Computed values

## AgBe₃ScS₅ (R3m, rhombohedral)
r2SCAN meta-GGA results
atomic volume: 16.8 A^3/atom